Computed values

Task: estimate the HSE06 on r2SCAN geometries result for an In atom (neighbours O at 2.12, 2.16, 2.16, 2.17, 2.24 and 2.29 Å; nearest metal Ga at 3.16 Å; 5.08 Å from the defect) at an O vacancy (charge +1; the missing O was bonded to 2 In and 2 Ga; nearest metals Ga at 1.7 Å, In at 2.0 Å, In at 2.4 Å, Ga at 2.5 Å and Ga at 3.4 Å) in amorphous indium gallium oxide with an atomic In:Ga ratio of 1:2 (remark: not checked against measurements; a learned potential made the glass; this method's Ga and In couplings were 30 to 70% too small in two measured radicals; the isotropic part lacks core polarization; this form is never the stable one in HSE06).
Answer: ¹¹⁵In hyperfine tensor average (A_xx + A_yy + A_zz)/3 71.5 MHz, principal hyperfine parameter A_ii of ¹¹⁵In (smallest in magnitude) 69.1 MHz, second-strongest principal hyperfine coupling to the indium-115 nucleus 69.3 MHz and ¹¹⁵In hyperfine coupling tensor principal component (largest in magnitude) 76.2 MHz

Task: estimate the rev-vdW-DF2 result for TiP2 [Pnma].
Answer: nearest-neighbour P-P distance 2.348 angstrom, d_min(P-Ti) 2.520 angstrom and nearest-neighbour Ti-Ti distance 3.351 angstrom

Q: What does r2SCAN give for the H interstitial paired with the H interstitial (H_i–H_i) in α-Al2O3 (defect charge +2, C1 point symmetry)?
A: The d_min(H–O) at the defect is 0.989 angstrom, the H···O distance from the other of the defect's two H atoms to the nearest acceptor it faces is 1.696 angstrom, the 2nd-shortest H-O bond distance at the defect site is 0.992 angstrom, the hydrogen–oxygen contact distance to the closest acceptor in front of one of the two defect H atoms is 1.7 angstrom and the net spin magnetic moment is 0 μB.

Task: estimate the binary-encounter-Bethe (BEB) theory on Hartree-Fock orbitals with an ωB97M-V threshold result for gaseous Ta(NtBu)F3 (name: (tert-butylimido)trifluorotantalum) (remark: not checked against measurements; Hartree-Fock's electronic state may differ from DFT's).
Answer: maximum total electron-impact ionization cross section 18.2 Å² and electron energy E_max at peak ionization cross section 88 eV

Q: What does r2SCAN+rVV10 give for the reaction N-H* + Ru(dmpd)2 → N-Ru(dmpd)* + Hdmpd (Ru(dmpd)2 = bis(2,4-dimethylpentadienyl)ruthenium) on NH2/NH-terminated amorphous Si3N4 (4.3 NH2/nm², 4.3 NH/nm²) (1.16 nm² of surface per supercell) (remark: its edge-sharing tetrahedra may be unusually reactive; one patch of a glass that a learned potential made; the slab has a lower form)?
A: The product-state length of the newly formed Ru–N bond is 1.92 angstrom.

Q: What does r2SCAN give for monoclinic (P21/c) Hf0.5Zr0.5O2 with Ca on 9.38% of the cation sites and compensating vacancies on 4.69% of the O sites (stress-free, one quasi-random Zr15Hf14Ca3O61 cell) (remark: not checked against measurements)?
A: The computed bandgap (counting any defect levels) is 4.1 eV.

Q: What does ωB97X-D3(BJ) give for gaseous MgCl(OtBu) (name: (tert-butoxo)chloromagnesium)?
A: The q_Hirshfeld(Mg) is 0.74 e, the q_Hirshfeld(Cl) is -0.37 e and the sum of Hirshfeld atomic charges over the tert-butoxido ligand is -0.37 e.

Task: estimate the PBEsol on HSE06 geometries result for a Fe dopant on a Hf site (Fe_Hf) in monoclinic Hf1 O4 Zr1 [Pc, #7] (polar orthorhombic phase, Hf and Zr in alternate (001) planes, charge +2, spin 2, about C1 symmetry, nucleus: Fe with 6 O at 1.79 to 1.94 Å, part of the defect and with the most spin) (remark: transition-metal guests' couplings missed their lab check; a lower, rearranged state exists; the ground state is unsure; the orbital term is left out, and may be large).
Answer: A_iso(⁵⁷Fe) -10.7 MHz and anisotropic ⁵⁷Fe hyperfine coupling constant b (A∥ = a + 2b) -0.48 MHz

Q: What does PBE0-D3(BJ)//ωB97X-D3(BJ) give for gaseous TeO2 (name: tellurium dioxide) (remark: not checked against measurements)?
A: The ionization energy without geometry relaxation is 10.92 eV, the AIE is 10.65 eV, the E(neutral) − E(anion) with both at the neutral equilibrium geometry is 2.11 eV and the vertical electron detachment energy of the anion is 2.38 eV.

Q: What does HSE06 on r2SCAN+rVV10 geometries give for antipolar orthorhombic (Pbca) HfO2 with uncompensated vacancies on 1.56% of the O sites (clamped to the polar phase's (001) plane at -2% biaxial strain, in its own lowest orientation, Hf32O63 cell) (remark: not checked against measurements)?
A: The computed bandgap (counting any defect levels) is 2.7 eV.

Q: What does PBEsol ΔSCF on r2SCAN+rVV10 geometries give for a Si atom (in C3H9Si; bonded to 3 C, and to N of the surface) of reacted SiMe4 (split into C3H9Si (on Al and N) and CH3 (on Al)) on bare AlN(10-10) (coverage 1.08 per nm²) (remark: not checked against measurements; other products may be lower)?
A: The core-level Si 2p3/2 binding-energy shift (relative to Si bonded to 4 C in gaseous SiMe4) is 0.09 eV.

Task: estimate the r2SCAN result for the Hf self-interstitial (Hf_i) in monoclinic HfO2 [P21/c, #14] (ground-state structure at each charge state q) (remark: the supercell may bias an open shell's anisotropy; not checked against measurements).
Answer: lowest principal value of the defect elastic dipole, q = +3, Fermi energy at the valence-band maximum (expansion positive) 14.1 eV, intermediate principal double-force moment of the defect (elastic dipole, positive = expansive), charge +3, Fermi level at the top of the valence band 26.1 eV and maximum principal elastic dipole, charge +3, E_F − E_VBM = 0 (positive for expansion) 29.4 eV

Q: What does HSE06 on r2SCAN geometries give for an O atom (bonded to 2 Ga and 1 Zn; 3.87 Å from the defect) at an O vacancy (charge +2; the missing O was bonded to 1 In, 1 Ga and 2 Zn; nearest metals Ga at 2.2 Å, In at 2.4 Å, Zn at 2.7 Å, Zn at 2.9 Å and Ga at 3.3 Å) in amorphous phase of InGaZnO4 (270 K/ps quench) (remark: such values missed their lab check; a learned potential made the glass)?
A: The ¹⁷O NMR quadrupolar coupling parameter C_Q is 4.58 MHz.

Task: estimate the r2SCAN + Boltzmann transport with a constant mean free path result for β-NiAs2 (structure optimized with r2SCAN, axes chosen so that b > a > c) (remark: not checked against measurements).
Answer: three-axis-averaged transverse orbital Δρ/ρ(0) at Bℓ = 100 T nm (ℓ the mean free path) 1.0 %, three-axis-averaged transverse orbital Δρ/ρ(0) at Bℓ = 1000 T nm (ℓ the mean free path) 34 %, orbital Δρ/ρ (B ∥ I, three-axis average, Bℓ = 100 T nm) 0.46 % and orbital Δρ/ρ (B ∥ I, three-axis average, Bℓ = 1000 T nm) 13 %

Task: estimate the rev-vdW-DF2 result for the band of the bend of CH bonded to two C and Hf (mixed with the C-C stretch of CH bonded to two C and Hf; the 3rd highest in wavenumber of 6 such; 2 modes per cell) at the reacting site after the step O-H* + O-Hf(C5H5)(NMe2)2* → (O)2Hf(C5H5)(NMe2)* + HNMe2 (earlier: HfCp(NMe2)3 binds at O-H and loses NMe2 as HNMe2) on amorphous SiO2 with a surface OH density of 4.1 nm⁻² (computational cell 1.5 nm² in area) (remark: not checked against measurements; one small patch, and a learned potential made the glass; the product may have lower forms).
Answer: infrared band strength per cell for out-of-plane polarisation 2.9 km/mol

Q: What does HSE06 at r2SCAN's lattice give for Al on Si's site in Si2N2O [Cmc21] (charge -1, C1 symmetry, atom: the defect's Al, with 1 O and 3 N as neighbours)?
A: The Einstein wavenumber ν̃_E in the stiffest direction with the remaining atoms held fixed is 569 cm^-1.

Q: What does r2SCAN give for a metal with a share of the trapped electrons at an O vacancy (charge 0) in amorphous indium zinc oxide with an atomic In:Zn ratio of 5:1 (remark: such values missed their lab check, which had only other elements; a learned potential made the glass; most sites may ionize in a larger cell; some sites aren't minima in HSE06; some sites include a lasting rearrangement of the glass)?
A: The average absolute ¹¹⁵In quadrupole coupling constant C_Q over 10 sites occupied by In is 234 MHz, the ¹¹⁵In nuclear quadrupole coupling constant C_Q (absolute value, minimum over 10 indium sites) is 144 MHz, the unsigned quadrupolar coupling C_Q of the ¹¹⁵In nucleus, greatest value among 10 sites where the species is In is 342 MHz, the site-to-site variation in the absolute ¹¹⁵In quadrupole coupling constant C_Q (1σ, 10 indium sites) is 70 MHz, the mean absolute nuclear quadrupole coupling constant C_Q of indium-115 across the 3 sites with 3 bonded oxygen neighbours is 241 MHz and the mean absolute nuclear quadrupole coupling constant C_Q of indium-115 across the 3 sites with 4 bonded oxygen neighbours is 226 MHz.

Task: estimate the r2SCAN with semicore states result for an O atom (bonded to 3 In and 1 Zn at 2.05 to 2.28 Å) in amorphous phase of In-Ga-Zn-O with 2:1:2 cation stoichiometry (quenched structure 1, no defects) (remark: such values missed their lab check; a learned potential made the glass).
Answer: ¹⁷O NMR quadrupolar coupling parameter C_Q 2.05 MHz

Task: estimate the rev-vdW-DF2 result for a bilayer of H-WSTe (S-W-Te from the bottom) on MoSe2 in AbA BcB stacking (atomic planes listed from the bottom, A/B/C for anions, layers strained to share one in-plane unit cell) (remark: not checked against measurements).
Answer: electrostatic potential offset between vacuum plateaus (top minus bottom) 1297.5 mV, frequency of the shearing vibration between rigid layers 17.9 cm^-1 and LB mode frequency (rigid-layer approximation) 28.8 cm^-1

Task: estimate the HSE06 on r2SCAN geometries result for an O atom (neighbours Zn at 2.00 Å (which has 4 O), In at 2.12 Å (4 O), In at 2.16 Å (5 O), In at 2.32 Å (5 O); 3.01 Å from the defect) at an O vacancy (charge +1; the missing O was bonded to 3 In and 1 Zn; nearest metals In at 2.2 Å, In at 2.3 Å, Zn at 2.6 Å, In at 2.6 Å and Ga at 3.3 Å) in amorphous phase of In-Ga-Zn-O with 4:1:1 cation stoichiometry (remark: not checked against measurements; a learned potential made the glass; it may ionize in a larger cell; this form is never the stable one in HSE06).
Answer: ¹⁷O isotropic hyperfine coupling constant -125 MHz, smallest-magnitude ¹⁷O A-tensor principal component -114 MHz, ¹⁷O hyperfine tensor eigenvalue of second-largest magnitude -115 MHz and largest-magnitude principal value of the ¹⁷O hyperfine tensor -147 MHz

Q: What does transition-state theory on optB88-vdW//r2SCAN+rVV10 give for tricarbonyl(trimethylenemethane)ruthenium adsorbed on a full inhibitor layer of 2,2,6,6-tetramethyl-3,5-heptanedione (enol) (bound by Hthd → C11H19O2* + ½ H2; 1.9 per nm²) on clean Ru(0001) surface (10 Pa gas pressure, 1.57 nm² cell) (remark: not checked against measurements; the adsorbed precursor has a lower state, perhaps behind a barrier; with estimated vibrations)?
A: The lg θ_eq for molecular adsorption at 250 °C, with no reactions considered is -7.4.

Q: What does HSE06 give for substitutional defect Zn_Ga in an unsupported GaSe sheet one monolayer thick (remark: a lower bound, as the guest's own compounds aren't counted; not checked against measurements)?
A: The Ga-rich formation energy for charge state q = 0, with zinc supplied from its hcp metal is 0.96 eV and the Se-rich formation energy for charge state q = 0, with zinc supplied from its hcp metal is -0.46 eV.

Task: estimate the ωB97M-V/SMD//B3LYP-D4 result for the aqueous cleavage of the Si-Sn bond of SiH2(OH)-SnH3 (a cluster model of SiGeSn) by F⁻ (3 further explicit waters, etchant at 1 mol/L, direct path with no adduct) (remark: this method missed its lab check).
Answer: ΔG(separated reactants → reactant complex) at 25 °C 22.5 kJ/mol, Gibbs energy at 25 °C of transition state 1 (Si–F formation with Si–Sn scission) with respect to the infinitely separated reactants 48.6 kJ/mol, relative free energy of the post-cleavage intermediate carrying a new group on its center (25 °C, sum of isolated reactants set to zero) -14.0 kJ/mol, Gibbs free energy of the second transition state (H transfer) relative to the separated reactants at 25 °C 17.5 kJ/mol and product-complex free energy at 25 °C, referenced to the free reactants -50.1 kJ/mol

Task: estimate the HSE06 (relaxed in HSE06) + transition-state theory with r2SCAN prefactors result for hydrogen interstitial defect in a-In-Ga-O, In/Ga = 2/1 (model 7 (180 atoms/cell)) (remark: a learned potential made the glass; the activation energy is too high, to judge by measurements).
Answer: log10 D (cm²/s) at 100 °C, q = +1 -20.0, log10 D (cm²/s) at 200 °C, q = +1 -15.9, log10 D (cm²/s) at 300 °C, q = +1 -13.4 and log10 D (cm²/s) at 400 °C, q = +1 -11.6

Task: estimate the r2SCAN result for an extra Ga atom in fluorosilicate glass (SiOF) with 7% F (charge +1, Fermi level at mid-gap, mean over cells' lowest sites) (remark: not checked against measurements; the glass is a bond-switching model).
Answer: E_sol vs. bulk Ga 0.97 eV and formation energy with μ_Ga set to the energy of an isolated Ga atom -1.86 eV

Task: estimate the rev-vdW-DF2 result for the reaction Al(CH3)2Cl* → Al(CH3)2* + Cl* on Al-terminated θ-CuAl2(001) precovered with 2.2 acac per nm² (1.83 nm² cell, acac: acetylacetonate) (remark: this method missed its lab check on clean surfaces' barriers; the layer has a lower arrangement that the search missed; the saddle has no imaginary mode on a rigid slab; the surface itself rearranges; it binds differently on the clean surface; the clean surface's cell may differ in width).
Answer: transition-state energy relative to that on the clean surface, both referenced to the gas phase 0.19 eV

Task: estimate the ωB97M-V//ωB97X-D3(BJ) result for the gas-phase dissociative electron attachment e⁻ + InCl3(NCMe) → InCl2(NCMe) + Cl⁻ (NCMe: acetonitrile) (remark: not checked against measurements).
Answer: 0 K thermochemical threshold energy 0.42 eV

Q: What does BEEF-vdW on rescaled rev-vdW-DF2 geometries give for a single niobium atom substituted into the molybdenum lattice 2.1 Å beneath the (110) face (remark: the same calculation in rev-vdW-DF2 missed its lab check on pure metals)?
A: The ΔE_sub (Nb from Nb(s), Mo to Mo(s)) is -0.38 eV and the segregation energy relative to the equivalent site 4.4 Å below the surface (negative if this site is favored) is 0.02 eV.

Task: estimate the rev-vdW-DF2 result for the conversion of adsorbed RhCl3 and adsorbed hydrogen into adsorbed RhCl2 and adsorbed HCl on Al/Rh-terminated RhAl(110) (remark: this method missed its lab check; only an estimate, as no saddle converged).
Answer: activation energy relative to the separately adsorbed reactants 0.67 eV

Task: estimate the rev-vdW-DF2 result for the reaction Rh(EtCp)(chd)* → Rh(EtCp)* + chd* on Rh(211) (chd: 1,3-cyclohexadiene) (remark: this method puts whole depositions too far uphill).
Answer: Δ_rE for separately adsorbed species -1.78 eV

Task: estimate the HSE06 ΔSCF on r2SCAN+rVV10 geometries result for a C atom (in C6H18HfN3; bonded to 3 H and N; one of 6 alike) of the adsorbed product of the step O-H* + Hf(NMe2)4 → O-Hf(NMe2)3* + HNMe2 on MgO(111) after surface hydroxylation, with 13.1 OH/nm² in bridging positions (1.09 nm⁻² coverage) (remark: its lab check passed, but had no case like this; the product may have lower forms).
Answer: C 1s XPS binding energy referred to the vacuum level of the surface before adsorption and calibrated to a single measured peak 288.23 eV

Q: What does HSE06 give for O vacancy decorated with 2 H atoms near the amorphous Al2O3/amorphous InGaZnO4 interface (distance from interface 1 into the amorphous InGaZnO4: 1.5 Å) (remark: one site in one model; one charge is only metastable; the passivant doesn't stay bonded at the defect; includes a wider rearrangement of the stack; this method missed its lab check)?
A: The +4/+3 CTL referenced to the VBM of amorphous InGaZnO4 is 3.86 eV.